First-principles data

* trigonal In8P4As3Sb [P3m1, no. 156], neutral Sb_P (site 3 of 4), 48 atoms per supercell, pure elements as reference: PET-OMat-S (machine-learned potential) defect formation enthalpy ΔHf 0.30 eV
* AuAg2 [I4/mmm]: r²SCAN+SOC density of states within about 0.4 eV of the Fermi energy 0.264 states/eV per atom
* triclinic Pd4CuAg [P-1, no. 2]: MACE-MPA-0 (machine-learned potential) cell volume per atom 15.4 Å3/atom
* monoclinic Zn3Hg5Se4Te4 [Cm, no. 8]: Stillinger-Weber (force field) Voigt–Reuss–Hill shear modulus 19.41 GPa, Hill Young's modulus EH 51.94 GPa, frequency of the highest optical mode at Γ in the computed cell 295.9 cm^-1, energy relative to the composition-weighted average of Zn2SeTe and Hg2SeTe in their P3m1 forms 11.36 meV/atom, Poisson's ratio from the Hill-averaged bulk and shear moduli 0.338, vL (polycrystal) 3.288 km/s
* (100) tetragonal BaMgCuAs2 surface [I-4m2, no. 119], thickness t = 8.4 Å: HSE06 (remark: doubtful: it includes the strain energy of another functional's geometry) surface formation energy 0.67 J m⁻²
* tetragonal La2Zn2In [P4/mbm, no. 127]: N12 density of states within about 0.2 eV of the Fermi energy 0.962 states/eV per atom
* Co2Pt2Ni5 [C2/m]: PET-OMat-S (machine-learned potential) lowest Γ-point phonon frequency excluding acoustic modes (imaginary reported as negative) 111.1 cm^-1
* LaRh2CoGa4 [R-3m], (11-20) surface, 10.4 Å film: r2SCAN calculated band gap 0.00 eV
* La2Mo2C3 [C2/m], (010) surface, 5.1 Å film: PBEsol E_vac − EF 2.95 eV
* LaZnRhGe2 [I-4m2], neutral Ge vacancy, 25-atom cell: r2SCAN density of states within about 0.4 eV of the Fermi energy 0.542 states/eV per atom
* (010) monoclinic MgCd3S2Te2 surface [Cm, no. 8], thickness t = 10.9 Å: PBEsol surface formation energy 0.34 J m⁻²
* trigonal Ta2CrSe4Te2 [P3m1, no. 156], Cl_Se (site 4 of 4), with 25% chlorine: LDA (remark: not the ground state; doubtful) density of states within about 0.4 eV of the Fermi energy 0.448 states/eV per atom